{"compound": "initially bare α-Al2O3(0001), then modified (O replaced by 2 Cl: 5.1 per nm²)", "system": "recoil ejection of AlCl2 from the surface, kick along the outward normal to the group AlCl2 as a whole, which has 2 Al-Cl bonds to the surface and whose Al lies 1.59 Å below the highest atom, 1.37 nm² cell at 0 K", "method": "PBEsol on r2SCAN geometries", "remark": "not checked against measurements", "neutral AlCl2 removal energy at frozen geometry [eV]": 5.22}
{"compound": "reaction Ni(CH3C(O)CHC(CH2)O)* → Ni* + CH3C(O)CHC(CH2)O* on Ni/Si-terminated NiSi(010) (axes b < a < c)", "method": "harmonic transition-state theory on rev-vdW-DF2", "remark": "this method missed its lab check on barriers", "log10(k_f/s⁻¹) at 200 °C": 11.2, "log10(k_f/s⁻¹) at 300 °C": 11.7, "log10(k_f/s⁻¹) at 400 °C": 12.0, "log10(k_rev/s⁻¹) at 300 °C, per site at unit coverages": 4.6}
{"compound": "hafnon (hafnium orthosilicate)", "system": "vacancy-phosphorus pair (V_{Hf}–P_{Si}), charge 0, spin 1/2, about C1 symmetry, nucleus: P with 4 O at 1.50 to 1.56 Å, part of the defect, 4.4 Å from the atom with the most spin", "method": "r2SCAN on HSE06 geometries", "remark": "this charge is never the stable one", "net spin within the atom's Voronoi cell [electrons]": 0.000}
{"compound": "dicobalt hexacarbonyl tert-butylacetylene adsorbed on clean Pt(111)", "system": "coverage 0.94 per nm², reacted: split into Co2C12H9O6 (on Pt) and H (on Pt), 2 Co-C and 1 C-H bonds opened", "method": "vdW-DF2", "remark": "the same calculation in r2SCAN+rVV10 missed its lab check; other products may be lower", "reactive adsorption energy from the gas (negative if exothermic) [eV]": -2.74}
{"compound": "Si2Cl6* → 2 SiCl3* on Si-terminated NbSi2(10-12) with 13.7 nm⁻² of preadsorbed F", "system": "in-plane cell area 1.53 nm²", "method": "harmonic transition-state theory on RPBE//rev-vdW-DF2", "remark": "the barrier may be too high, as the path starts above the reactants' lowest state; the surface itself rearranges; the layer rearranges into a higher form than its reference, and a lower one may exist; may include a further rebuilding of the surface; no saddle, and the path may rise further; may be too fast, as any rise to the separated fragments isn't counted", "log10 of the reactive uptake coefficient at 300 °C, excluding site blocking by the layer": -37.4}
{"compound": "interstitial H near the interface of HfSiO4 on Si(001)", "system": "0.2 Å into the amorphous HfSiO4 from interface 1, the upper (001) face of Si against HfSiO4, bonded to 1 Hf + 1 Si at charge +1, bonded to 1 Si at charge -1", "method": "HSE06", "remark": "one site in one model", "M_tot (spin) for charge state -1 [μ_B]": 0.00, "closest-neighbor bond length of the H atom, to Si, charge state -1 [Å]": 1.496, "IAO-based partial atomic charge on H at total charge -1 [e]": -0.16}
{"compound": "H-terminated Si(111) (apart from the reaction site)", "system": "band of the antisymmetric B-H stretch of BH3 bonded to Si (one mode per cell) at the reacting site after the step B2H6(g) → BH3* + BH3(g) (at two neighbouring top atoms (bare Si and bare Si)), in-plane cell area of 1.2 nm²", "method": "rev-vdW-DF2", "remark": "the product may have lower forms", "mean length of the bonds involved in the stretch [Å]": 1.216}
{"compound": "gas-phase electron-impact dissociative ionization e + TaCl2Br3 → TaCl2Br2⁺ + Br + 2e", "method": "CCSD(T)//ωB97X-D3(BJ)", "remark": "not checked against measurements", "thermodynamic threshold (T = 0 K) [eV]": 9.85}
{"compound": "amorphous form of InGaZnO4", "system": "In atom (bonded to 6 O; to 5 O without the defect; 2.73 Å from the defect) at interstitial H (charge +1; as a hydroxyl; nearest metals Ga at 2.6 Å, In at 2.7 Å, In at 2.7 Å, Ga at 3.0 Å and Zn at 3.4 Å)", "method": "r2SCAN", "remark": "such values missed their lab check, which had only other elements; a learned potential made the glass; includes a lasting rearrangement of the glass", "¹¹⁵In nuclear quadrupole coupling constant (C_Q) [MHz]": -281, "quadrupole asymmetry parameter η": 0.81}
{"compound": "manganese-doped 4H-SiC (P6_3mc) containing 3.0×10²¹ cm⁻³ of substitutional Mn_Si (6.25% of that sublattice)", "system": "ordered array of neutral impurities on quasi-cubic (k) sites, 4 nearest-neighbor C, pure host's r2SCAN lattice, local symmetry 3m, spin-orbit coupling neglected", "method": "HSE06 on r2SCAN geometries", "remark": "not checked against measurements; another form is close in energy, and other methods may prefer it", "net magnetic moment per dopant [μ_B]": 3, "local magnetic moment of Mn [μ_B]": 3.34, "magnetic moment on the atoms neighboring Mn [μ_B]": -0.46}
{"compound": "aqueous species Ta(C6H4O2)2(OH)2⁻", "system": "distorted octahedral, singlet, ligand bound by 4 phenolic O; ligand, in any protonation state: catecholate", "method": "ωB97M-V/SMD//B3LYP-D4 with no outer waters", "IAO-derived charge on the tantalum atom [e]": 1.97, "mean intrinsic atomic orbital charge per catecholate ligand [e]": -1.08, "IAO charge per coordinated OH group (avg.) [e]": -0.40, "partial charge on the most positive H atom from intrinsic atomic orbital analysis [e]": 0.414}
{"compound": "Si–N bond cleavage by aqueous OH⁻ in the silicon nitride cluster model SiF3-NHSiH3", "system": "4 added explicit waters, c(etchant) = 1 mol/L, along the associative path", "method": "LC-ωPBE-D3(BJ)/SMD//B3LYP-D4", "remark": "this method missed its lab check; the vibrations don't confirm a saddle", "Gibbs free energy difference ΔG at 25 °C of transition state 1 (Si-O formation accompanied by H transfer) with respect to the sum of the isolated reactants [kJ mol⁻¹]": 28.8}
{"compound": "vapor-phase ligand metathesis of SiHCl3 with SnCl4 giving SiCl4 and SnHCl3", "method": "PBE0-D3(BJ)//ωB97X-D3(BJ)", "remark": "not checked against measurements", "singlet TS enthalpy relative to isolated reactants (T = 298 K) [kJ mol⁻¹]": 131.9}
{"compound": "beta-gallia", "space_group": "C2/m", "system": "vacancy-magnesium pair (V_{Ga}–Mg_{Ga}), Ga sites with 4 O ligands, mean bond length 1.84 Å, and 4 O ligands, mean bond length 1.84 Å, net spin moment 1 μB when the charge is +1 and 2 μB when it is 0, metastable geometry at charge 0", "method": "HSE06", "remark": "the same atoms are lower as another defect; one charge is never the lowest (negative U); the pair isn't bound at some charges; such values missed their lab check", "reorganization energy in charge state +1, from the optimized geometry of charge state 0 [eV]": 1.87, "Huang–Rhys S of the final charge state +1 after a vertical transition at the geometry of charge state 0": 21, "ħΩ (charge +1, +1/0 configuration coordinate) [meV]": 90, "ħΩ (charge 0, +1/0 configuration coordinate) [meV]": 30}
{"compound": "hydroxylated (101) face of α-cristobalite SiO2 with 4.9 OH nm⁻² present as single silanols", "system": "gain peak (mostly the bend of OH bonded to Si) in the infrared difference spectrum (after less before, reacting groups only, field normal to the surface, 20 cm-1 line width) of the step O-Ru(EtCp)* + N2H4 → O-Ru(NHNH2)* + EtCpH (earlier: Ru(EtCp)(dmpd) binds at O-H and loses dmpd as Hdmpd; dmpd = 2,4-dimethylpentadienyl), in-plane cell area of 1.6 nm²", "method": "r2SCAN+rVV10", "remark": "not checked against measurements; the product may have lower forms", "increase in infrared intensity per cell (equivalent single line of the same height) [km/mol]": 15}
{"compound": "rock salt-type AlN:B,Gd (8.33% B, 8.33% Gd, relative to all cations)", "system": "stress-free, Al40B4Gd4N48 SQS supercell, one configuration", "method": "PBEsol", "remark": "the same calculation in r2SCAN+rVV10 missed its lab check", "energy referenced to the wurtzite polymorph [meV per formula unit]": 285.0}